First-principles data

HfCuSiAs(103) surface [P4/nmm]
functional: r2SCAN
surface energy: 1.5 J/m²